Computed values

Q: What does HSE06 give for ordered In0.2Ga0.8As [#44]?
A: The theoretical minimum vertical band gap is 1.018 eV.
When In0.2Ga0.8As (alloy, F-43m) is measured, the band gap is 1.13 eV (film, 300 K, direct; epitaxial single crystal on (100) GaAs, n = 1e17-1e18 cm-3, electroreflectance).

Task: estimate the TASK result for Mg1 Na2 S1 Te2 Zn1 [#8] (remark: doubtful).
Answer: harmonic mean of the directional hole effective masses 0.596 m_e

Q: What does r2SCAN give for Ga2 Si1 Te1 [#122] (-2% uniaxial strain along [001])?
A: The a-axis length is 5.945 Å, the unit cell dimension c is 11.59 Å, the calculated density is 4.785 g cm⁻³, the avg. NN distance rNN is 2.479 Å, the shortest Ga nearest-neighbour distance is 2.393 Å and the d_max from Ga to its first coordination shell is 2.393 Å.

Q: What does PBEsol give for ZnBi2TiO6 (zinc bismuth titanium oxide) [#146]?
A: The theoretical minimum vertical band gap is 2.789 eV.

Q: What does HISS give for C1 Ir1 N1 Pt1 Sr2 [#22]?
A: The theoretical band gap Eg is 0.00 eV.

Q: What does PBEsol give for FeCo4Ga3 intermetallic [#123]?
A: The isotropic aggregate VS is 3.016 km/s and the Debye temperature from elastic wave velocities is 447.2 K.

Task: estimate the PET-OMAD-S+D3(BJ) (machine-learned potential) result for ordered Ga0.75Al0.25As [#160].
Answer: volume per atom 22.1 Å³ per atom

Q: What does r²SCAN-L give for ordered AlAs0.4Sb0.6 [#160] (on the lattice of Ga5As2Sb3)?
A: The theoretical minimum vertical band gap is 0.723 eV.

Q: What does optB88-vdW give for ordered Ba0.8Sr0.2Te [#166] (remark: doubtful: it includes the strain energy of another functional's geometry)?
A: The ΔEf is -1.89 eV/atom.

Q: What does MEAM (force field) give for CoPt3 [C2/m]?
A: The compression modulus is 258 GPa.

Task: estimate the r²SCAN+rVV10 result for CdI2-type GeI2.
Answer: softest optical mode frequency at q = 0 (negative if unstable) 59.97 cm^-1

Task: estimate the r²SCAN+D3(BJ) result for ordered BiSbS0.5Se0.5Te2 [#8] (+2% uniaxial strain along [001], other dimensions held).
Answer: avg. NN distance rNN 2.914 Å, shortest S nearest-neighbour distance 2.582 Å and d_max from S to its first coordination shell 2.833 Å

Task: estimate the revTPSS result for HfO2 [P42/nmc] (-1.2% biaxial strain in the (100) plane).
Answer: strain energy 3.417 meV per atom and mean in-plane stress (negative in compression) -4.006 GPa

Q: What does PBEsol give for Co2GaBiO6 (cobalt gallium bismuth oxide) [#146] (remark: not the ground state)?
A: The average DOS within approximately ±0.2 eV of the Fermi level is 0.723 states/eV per atom, the spin polarization near the Fermi level is -36.79 %, the polycrystalline shear modulus in the Voigt-Reuss-Hill approximation is 54.84 GPa, the isotropic Young's modulus in the Voigt–Reuss–Hill (VRH) scheme is 148.1 GPa, the elastic tensor component C11 is 300.0 GPa and the elastic tensor component C12 is 163.5 GPa.

Q: What does evGW0@PBEsol give for CaBr3 (calcium bromide) [#2]?
A: The theoretical minimum vertical band gap is 4.409 eV.

Q: What does r2SCAN give for Ba1 F6 Te1 [#12]?
A: The softest optical mode frequency at q = 0 (negative if unstable) is -74.56 cm^-1, the mean high-frequency relative permittivity is 2.051 and the static refractive index n(0) averaged over directions is 1.432.

Q: What does r²SCAN+SOC give for ordered TlCd0.5Zn0.5F3 [#123]?
A: The volume per atom is 15.6 Å³ per atom.

Task: estimate the HSE06 result for MAX-phase Zr2InN (-0.75% uniaxial strain along [0001]).
Answer: theoretical band gap Eg 0.00 eV

Q: What does SevenNet-0 (machine-learned potential) give for Ge1 Li2 O3 [#19]?
A: The ΔEf is -1.92 eV/atom.

Task: estimate the BEEF-vdW result for ordered TaAs0.5P0.5 [#8].
Answer: volume per atom 16.8 Å³ per atom

Task: estimate the r2SCAN result for ScNbS4 [P2/c].
Answer: ΔEf -1.40 eV/atom

Task: estimate the HSE06 result for Al1 H1 K1 P1 [#186].
Answer: theoretical band gap Eg 3.10 eV

Q: What does PBEsol give for Hg1 Pb3 Se2 Te2 [#160]?
A: The softest optical mode frequency at q = 0 (negative if unstable) is 33.06 cm^-1.

Q: What does HSE06 give for Al4 As3 In2 P3 [#156] (-1% biaxial strain in the (0001) plane) (remark: without LO-TO splitting)?
A: The highest optical phonon frequency at Γ is 467 cm^-1.